First-principles data

an O vacancy in amorphous In-Ga-Zn oxide (In:Ga:Zn = 1:2:1), 171-atom sample no. 2
functional: r2SCAN + transition-state theory
remark: a learned potential made the glass; not checked against measurements; corrected for the glass's own relaxation
diffusion activation energy of the defect (charge state +2, 100–400 °C): 1.20 eV
log10 of the diffusion pre-exponential factor D$_0$ in cm²/s, charge state +2, 100 to 400 °C: -2.5

oxygen vacancy in amorphous indium–gallium–zinc oxide (In:Ga:Zn atomic ratio 4:1:1), 174-atom supercell, sample 6
functional: HISS + transition-state theory with r2SCAN prefactors
remark: a learned potential made the glass; not checked against measurements
diffusion activation energy of the defect (charge state +2, 100–400 °C): 1.53 eV
log10 of the diffusion pre-exponential factor D$_0$ in cm²/s, charge state +2, 100 to 400 °C: 0.0

H_i defect in amorphous In-Ga-Zn oxide, cation ratio In:Ga:Zn = 1:4:1, 174-atom supercell, sample 4
functional: DD-PBE0 + transition-state theory with r2SCAN prefactors
remark: a learned potential made the glass; the activation energy is too high, to judge by measurements
diffusion activation energy of the defect (charge state +1, 100–400 °C): 1.57 eV
log10 of the diffusion pre-exponential factor D$_0$ in cm²/s, charge state +1, 100 to 400 °C: -1.9

missing oxygen atom in amorphous Ga-Zn oxide with an Ga-to-Zn atomic ratio of 1:2, 156-atom supercell, sample 3
functional: r2SCAN + transition-state theory
remark: a learned potential made the glass; not checked against measurements; corrected for the glass's own relaxation
diffusion activation energy of the defect (charge state +2, 100–400 °C): 1.21 eV
log10 of the diffusion pre-exponential factor D$_0$ in cm²/s, charge state +2, 100 to 400 °C: -1.4

hydrogen interstitial (H_i) in low-density amorphous InGaZnO$_4$, density 5.24 g/cc, averaged over samples
functional: HISS + transition-state theory with r2SCAN prefactors
remark: a learned potential made the glass; the activation energy is too high, to judge by measurements
diffusion activation energy of the defect (charge state +1, 100–400 °C): 1.37 eV

H interstitial in amorphous Ga$_2$O$_3$, 180-atom supercell, sample 5
functional: r2SCAN + transition-state theory
remark: a learned potential made the glass; the activation energy is too high, to judge by measurements
diffusion activation energy of the defect (charge state +1, 100–400 °C): 1.36 eV
log10 of the diffusion pre-exponential factor D$_0$ in cm²/s, charge state +1, 100 to 400 °C: -1.3

interstitial H in amorphous In-Ga-Zn oxide (In:Ga:Zn = 5:1:3), mean over samples
functional: HISS + transition-state theory with r2SCAN prefactors
remark: a learned potential made the glass; the activation energy is too high, to judge by measurements
diffusion activation energy of the defect (charge state +1, 100–400 °C): 1.51 eV

an O vacancy in amorphous In-Ga-Zn oxide (In:Ga:Zn = 5:1:6), 162-atom sample no. 1
functional: HSE06 (relaxed in HSE06) + transition-state theory with r2SCAN prefactors
remark: a learned potential made the glass; not checked against measurements; the highest saddle's energy is only estimated
diffusion activation energy of the defect (charge state +2, 100–400 °C): 1.20 eV
log10 of the diffusion pre-exponential factor D$_0$ in cm²/s, charge state +2, 100 to 400 °C: -1.3

a-Ga-Zn-O (Ga:Zn = 2:1) containing an H_i defect, 168-atom supercell, sample 1
functional: HISS + transition-state theory with r2SCAN prefactors
remark: a learned potential made the glass; the activation energy is too high, to judge by measurements; the highest saddle's energy is only estimated
diffusion activation energy of the defect (charge state +1, 100–400 °C): 1.59 eV
log10 of the diffusion pre-exponential factor D$_0$ in cm²/s, charge state +1, 100 to 400 °C: 0.2

missing oxygen atom in amorphous In-Zn oxide with an In-to-Zn atomic ratio of 5:1, 174-atom supercell, sample 3
functional: HSE06 (relaxed in HSE06) + transition-state theory with r2SCAN prefactors
remark: a learned potential made the glass; not checked against measurements; corrected for the glass's own relaxation
diffusion activation energy of the defect (charge state +2, 100–400 °C): 1.39 eV
log10 of the diffusion pre-exponential factor D$_0$ in cm²/s, charge state +2, 100 to 400 °C: -0.4

H interstitial in amorphous In$_2$O$_3$, 180-atom supercell, sample 2
functional: HISS + transition-state theory with r2SCAN prefactors
remark: a learned potential made the glass; the activation energy is too high, to judge by measurements
diffusion activation energy of the defect (charge state +1, 100–400 °C): 1.24 eV
log10 of the diffusion pre-exponential factor D$_0$ in cm²/s, charge state +1, 100 to 400 °C: -1.8

an O vacancy in amorphous In-Ga-Zn oxide (In:Ga:Zn = 2:1:3), 162-atom sample no. 4
functional: DD-PBE0 + transition-state theory with r2SCAN prefactors
remark: a learned potential made the glass; not checked against measurements; corrected for the glass's own relaxation
diffusion activation energy of the defect (charge state +2, 100–400 °C): 1.61 eV
log10 of the diffusion pre-exponential factor D$_0$ in cm²/s, charge state +2, 100 to 400 °C: -0.8

H_i defect in amorphous In-Ga-Zn oxide, cation ratio In:Ga:Zn = 1:3:2, 168-atom supercell, sample 1
functional: HSE06 (relaxed in HSE06) + transition-state theory with r2SCAN prefactors
remark: a learned potential made the glass; the activation energy is too high, to judge by measurements
diffusion activation energy of the defect (charge state +1, 100–400 °C): 1.39 eV
log10 of the diffusion pre-exponential factor D$_0$ in cm²/s, charge state +1, 100 to 400 °C: -1.0

a-In-Ga-O (In:Ga = 1:1) containing an H_i defect, 180-atom supercell, sample 6
functional: HSE06 (relaxed in HSE06) + transition-state theory with r2SCAN prefactors
remark: a learned potential made the glass; the activation energy is too high, to judge by measurements
diffusion activation energy of the defect (charge state +1, 100–400 °C): 1.43 eV
log10 of the diffusion pre-exponential factor D$_0$ in cm²/s, charge state +1, 100 to 400 °C: -1.0

an O vacancy in amorphous In-Ga-Zn oxide (In:Ga:Zn = 3:1:1), 168-atom sample no. 5
functional: HSE06 (relaxed in HSE06) + transition-state theory with r2SCAN prefactors
remark: a learned potential made the glass; not checked against measurements; corrected for the glass's own relaxation
diffusion activation energy of the defect (charge state +2, 100–400 °C): 0.83 eV
log10 of the diffusion pre-exponential factor D$_0$ in cm²/s, charge state +2, 100 to 400 °C: -2.6

oxygen vacancy in amorphous indium–gallium–zinc oxide (In:Ga:Zn atomic ratio 4:2:3), averaged over samples
functional: HSE06 + transition-state theory with r2SCAN prefactors
remark: a learned potential made the glass; not checked against measurements
diffusion activation energy of the defect (charge state +2, 100–400 °C): 1.40 eV